Calculations on an O atom (bonded to 1 Si at 1.60 Å and 1 Al at 1.67 Å with an angle of 140°; bonded to the added Al; 3.7 Å into the amorphous SiO2 from the interface) at a Si dangling bond (backed by three O) with Al in place of the Si (charge 0; 3.2 Å into the amorphous SiO2 from the interface) in a stack of SiO₂ film on the Si(001) substrate with r2SCAN ΔSCF on HSE06 geometries (remark: atoms' shifts narrowly missed their lab check; one small model of the interface) yield a core-level O 1s binding-energy shift (relative to the mean line inside the amorphous SiO2 without the defect) of -0.51 eV. Calculations on an O atom (in C3CoO3; bonded to C, and to Ti of the surface; O-C 1.23 Å, O-surface Ti 2.11 Å) of reacted Co(CO)3(NO) (split into C3CoO3 (on Si and Ti), N (on Si and Ti) and O (on Si and Ti)) on pristine C54 TiSi₂(001) (coverage 0.64 per nm²) with PBEsol ΔSCF on r2SCAN+rVV10 geometries (remark: not checked against measurements; the thin slab distorts; the surface is metastable, as it has a lower form; other products may be lower) yield a core-level O 1s binding-energy shift (relative to O bonded to C in gaseous Co(CO)3(NO), after adding the adsorbate-free surface's work function) of -4.24 eV. With LAK ΔSCF on r2SCAN geometries, we obtain for an O atom (neighbours Zn at 1.91 Å (which has 3 O), Ga at 1.92 Å (4 O), In at 2.22 Å (6 O), Zn at 2.30 Å (3 O); 2.72 Å from the defect) at an O vacancy holding one H (charge -1; as H on metal; the missing O was bonded to 1 In and 3 Zn; nearest metals Zn at 1.7 Å, In at 1.8 Å, Zn at 2.2 Å, Zn at 2.5 Å and Zn at 3.5 Å) in amorphous In-Ga-Zn oxide (In:Ga:Zn = 1:1:2) (remark: not checked against measurements; a learned potential made the glass; it may ionize in a larger cell; metals trap two of the electrons, and in HSE06 such forms are almost never as stable as charge +1; without the cell's charged background, about 0.2 eV higher per unit of positive charge) a core-level O 1s binding-energy shift (relative to its element's mean in the defect-free film) of 0.28 eV. Calculations on an O atom (bonded to 3 Al at 1.84 to 1.89 Å; 2.5 Å from the defect's centre; 3.4 Å into the amorphous Al2O3 from the interface) at an O vacancy (charge 0; 1.0 Å into the amorphous Al2O3 from the interface) in a stack of Al₂O₃/In₀.₅Ga₀.₅As(001) stack (As-terminated substrate) with r2SCAN ΔSCF on HSE06 geometries (remark: atoms' shifts narrowly missed their lab check; one small model of the interface; the alloy is an ordered stand-in; includes a wider rearrangement of the stack) yield a core-level O 1s binding-energy shift (relative to the same atom without the defect) of -0.22 eV. With LAK ΔSCF on r2SCAN geometries, we obtain for an O atom (neighbours Ga at 1.86 Å (which has 4 O), In at 2.09 Å (5 O), In at 2.22 Å (5 O); 2.57 Å from the defect) at an O vacancy (charge 0; the missing O was bonded to 3 In and 1 Ga; nearest metals Ga at 1.6 Å, In at 2.0 Å, In at 2.3 Å, In at 2.7 Å and Ga at 3.4 Å) in a-InGaO (In:Ga = 3:1) (remark: not checked against measurements; a learned potential made the glass; it may ionize in a larger cell) a core-level O 1s binding-energy shift (relative to its element's mean in the defect-free film) of 0.05 eV. With r2SCAN ΔSCF on r2SCAN+rVV10 geometries, we obtain for an O atom (bonded to C, and to Hf of the surface; O-C 1.17 Å, O-surface Hf 2.45 Å; one of 2 alike) of intact adsorbed dicobalt hexacarbonyl tert-butylacetylene on bare monoclinic HfO2(-111) (coverage 0.76 per nm²) (remark: not checked against measurements; at best metastable, as a reacted form is lower; less sure, as electrons probably drifted into a level that the hole pulls down) a core-level O 1s binding-energy shift (relative to O bonded to C in gaseous CCTBA) of -1.01 eV and a final-state (screening) part of the O 1s shift (relative to O bonded to C in gaseous CCTBA) of -1.16 eV. With PBEsol ΔSCF on HSE06 geometries, we obtain for an O atom (bonded to 1 H at 0.98 Å, 1 Zn at 1.97 Å, 1 Ga at 1.98 Å and 1 In at 2.45 Å; bonded to the added H; 1.6 Å into the amorphous In3GaZn2O8 from the interface) at an In vacancy with added 2 H (charge +1; 1.5 Å into the amorphous In3GaZn2O8 from the interface) in a stack of a-Al₂O₃-coated a-In₃GaZn₂O₈ (remark: atoms' shifts narrowly missed their lab check; one small model of the interface; includes a wider rearrangement of the stack) a core-level O 1s binding-energy shift (relative to the mean line inside the amorphous In3GaZn2O8 without the defect) of 1.69 eV, an initial-state part of the O 1s shift (relative to the mean line inside the amorphous In3GaZn2O8 without the defect) of 0.78 eV and a final-state (screening) part of the O 1s shift (relative to the mean line inside the amorphous In3GaZn2O8 without the defect) of 0.91 eV. Calculations on an O atom (bonded to 3 Al at 1.70 to 1.86 Å; 2.7 Å from the defect's centre; 3.3 Å into the amorphous Al2O3 from the electrode's outer plane) at interstitial O (1.4 Å outside the electrode's outer plane) in a stack of W(110)/amorphous Al₂O₃/W(110) with an excess of 6.2 O atoms nm⁻² with PBEsol ΔSCF on r2SCAN geometries (remark: atoms' shifts narrowly missed their lab check; one small model of the interface; the stack has a lower, rebuilt form; the shift's zero is unsure by a few tenths of an eV) yield a core-level O 1s binding-energy shift (relative to the mean line 3 to 5.5 Å from the metal in the amorphous Al2O3 without the defect) of -0.33 eV, an initial-state part of the O 1s shift (relative to the mean line 3 to 5.5 Å from the metal in the amorphous Al2O3 without the defect) of -0.42 eV and a final-state (screening) part of the O 1s shift (relative to the mean line 3 to 5.5 Å from the metal in the amorphous Al2O3 without the defect) of 0.09 eV. Calculations on an O atom (neighbours In at 2.03 Å (which has 5 O), Ga at 2.08 Å (5 O), In at 2.26 Å (6 O), In at 2.33 Å (6 O); 2.65 Å from the defect) at an O vacancy holding one H (charge -1; as H on metal; the missing O was bonded to 2 In and 1 Ga; nearest metals Ga at 1.8 Å, In at 2.0 Å, In at 2.4 Å, In at 3.4 Å and In at 3.5 Å) in amorphous In-Ga oxide (In:Ga = 2:1) with HSE06 ΔSCF on r2SCAN geometries (remark: not checked against measurements; a learned potential made the glass; it may ionize in a larger cell; metals trap two of the electrons, and in HSE06 such forms are almost never as stable as charge +1; includes a lasting rearrangement of the glass; without the cell's charged background, about 0.2 eV higher per unit of positive charge) yield a core-level O 1s binding-energy shift (relative to its element's mean in the defect-free film) of -0.22 eV. With r2SCAN ΔSCF, we obtain for the Ge-Ta pair (Ge_Zr–Ta_Zr) in monoclinic ZrO₂ (No. 14) (charge -1, atom: O with 1 Ta at 2.07 Å and 2 Zr at 2.15 to 2.17 Å, 2.1 Å from the defect) (remark: such values missed their lab check) a core-level O 1s binding-energy shift (relative to the same site in the perfect crystal) of -0.58 eV, a core-level O 1s binding-energy shift (relative to the mean over O's sites in the perfect crystal) of -0.36 eV, an initial-state part of the O 1s shift (relative to the same site in the perfect crystal) of -0.43 eV and a final-state (screening) part of the O 1s shift (relative to the same site in the perfect crystal) of -0.15 eV. With r2SCAN ΔSCF on HSE06+D3(BJ) geometries, we obtain for an O atom (bonded to 1 O at 1.46 Å and 2 Hf at 2.25 to 2.26 Å; 0.0 Å from the defect's centre; 1.5 Å into the amorphous HfO2 from the interface) at an O dangling bond (backed by three Hf) (charge +1; 1.5 Å into the amorphous HfO2 from the interface) in a stack of a-HfO₂-coated MoS₂ monolayer (remark: atoms' shifts narrowly missed their lab check; one small model of the interface; the defect has rebonded away from its first site) a core-level O 1s binding-energy shift (relative to the mean line inside the amorphous HfO2 without the defect) of 2.48 eV. With r2SCAN ΔSCF, we obtain for the O atom (of those within 4 Å) whose 1s level changes most at an O vacancy holding one H (charge -1; with two electrons trapped on metals) in a-GaZnO (Ga:Zn = 1:1) (remark: not checked against measurements; a learned potential made the glass; without the cell's charged background, about 0.2 eV higher per unit of positive charge; some sites may ionize in a larger cell; some sites aren't minima in HSE06; some sites include a lasting rearrangement of the glass) a core-level O 1s binding-energy shift (relative to its element's mean in the defect-free film, mean over 27 sites) of -0.36 eV, a core-level O 1s binding-energy shift (relative to its element's mean in the defect-free film, lowest of 27 sites) of -1.22 eV, a core-level O 1s binding-energy shift (relative to its element's mean in the defect-free film, highest of 27 sites) of 0.35 eV, a core-level O 1s binding-energy shift (relative to its element's mean in the defect-free film, mean over the 11 sites where it's bonded to 2 Ga and 1 Zn) of -0.28 eV, a core-level O 1s binding-energy shift (relative to its element's mean in the defect-free film, mean over the 3 sites where it's bonded to 2 Ga and 2 Zn) of -0.16 eV and a core-level O 1s binding-energy shift (relative to its element's mean in the defect-free film, mean over the 3 sites where it's bonded to 3 Ga) of -0.33 eV. With r2SCAN ΔSCF, we obtain for the O atom (of those within 4 Å) whose 1s level changes most at an O vacancy holding two H (charge 0) in a-InZnO (In:Zn = 1:3) (remark: not checked against measurements; a learned potential made the glass; some sites include a lasting rearrangement of the glass) a core-level O 1s binding-energy shift (relative to its element's mean in the defect-free film, mean over 7 sites) of -0.34 eV, a core-level O 1s binding-energy shift (relative to its element's mean in the defect-free film, lowest of 7 sites) of -0.99 eV, a core-level O 1s binding-energy shift (relative to its element's mean in the defect-free film, highest of 7 sites) of 0.07 eV and a scatter (1σ) of the core-level O 1s binding-energy shift (over 7 sites) of 0.35 eV. Calculations on an O atom (bonded to 3 Al at 1.72 to 1.87 Å; 1.8 Å into the amorphous Al2O3 from the interface) in a stack of Al₂O₃/GaSb(001) stack (Ga-terminated substrate) with HSE06 ΔSCF (remark: atoms' shifts narrowly missed their lab check; one small model of the interface) yield a core-level O 1s binding-energy shift (relative to the mean line inside the amorphous Al2O3) of -0.35 eV. With HSE06 ΔSCF on r2SCAN+rVV10 geometries, we obtain for an O atom (bonded to H and C, and to La of the surface; donating an H bond to O) of intact adsorbed acetylacetone (enol) on hydroxylated hexagonal La2O3(0001), with 10.0 OH per nm² (coverage 0.83 per nm²) (remark: its lab check passed, but had no case like this; one of several forms of this termination; the surface is metastable, as it has a lower form; the substrate's O line converged slowly; at best metastable, as a reacted form is lower; a bond of the surface opens; a little less sure, as it converged slowly) a core-level O 1s binding-energy shift (relative to the substrate's own line) of 3.62 eV. Calculations on an O atom (of a hydroxyl; neighbours In at 2.18 Å (which has 5 O), In at 2.30 Å (6 O), In at 2.31 Å (5 O); H at 0.973 Å; 0.97 Å from the defect) at an O vacancy holding two H (charge +2; as one H on metal and a hydroxyl; the missing O was bonded to 1 In, 2 Ga and 1 Zn; nearest metals Ga at 1.7 Å, Zn at 2.0 Å, In at 2.2 Å, Ga at 2.9 Å and In at 3.8 Å) in amorphous In-Ga-Zn oxide (In:Ga:Zn = 2:1:1) with HSE06 ΔSCF on r2SCAN geometries (remark: a learned potential made the glass; without the cell's charged background, about 0.2 eV higher per unit of positive charge) yield a core-level O 1s binding-energy shift (relative to its element's mean in the defect-free film) of 1.61 eV.